α-cristobalite SiO2(101) with 4.9 single silanols per nm², reaction La-O-H* + HfCl4 → La-O-HfCl3* + HCl (next cycle's ligand exchange; following O-H* + LaCp3 → O-La(C5H5)2* + CpH and then O-La(C5H5)2* + H2O → O-La(C5H5)(OH)* + CpH and then O-La(C5H5)(OH)* + H2O → O-La(OH)2* + CpH; the grafted La is bonded to two O and two OH of the surface), 1.63 nm² cell by RPBE//r²SCAN+rVV10 (remark: not checked against measurements; other bonds change too; the reference surface relaxed to a lower form) -> energy of the separated products relative to the separated reactants 0.31 eV, reaction energy excluding product desorption (separated reactants to adsorbed products) 0.44 eV, desorption energy of the gas-phase product -0.13 eV
the reaction Ru(Me-amd)2* + H* → Ru(Me-amd)* + HMe-amd* on Ru(10-15), HMe-amd: N,N'-dimethylacetamidine, Me-amd: N,N'-dimethylacetamidinate by optB88-vdW//rev-vdW-DF2 (remark: this method puts whole depositions too far uphill) -> reaction energy with each species adsorbed separately 0.03 eV
SiHCl₃* → SiCl₃* + H* on Mo(110) by RPBE//rev-vdW-DF2 (remark: not checked against measurements) -> reaction energy with each species adsorbed separately -2.18 eV
Ir(111) whose terrace holds 1.0 F atoms per nm², etch step *IrF5 + *F → IrF6(g) (the Ir is an adatom, and takes F from the terrace), 1.02 nm² supercell by r²SCAN+rVV10 (remark: not checked against measurements; the open-shell product is less sure) -> E_rxn to the isolated products 3.41 eV, desorption energy of the gas-phase product from its most stable adsorbed configuration found 2.72 eV
dissociation of adsorbed O₂ into 2 adsorbed O atoms on Rh(111) at a Cl precoverage of 6.0 nm⁻², supercell area of 1.01 nm² by optB88-vdW//rev-vdW-DF2 (remark: not checked against measurements) -> reaction energy with each species adsorbed separately -2.05 eV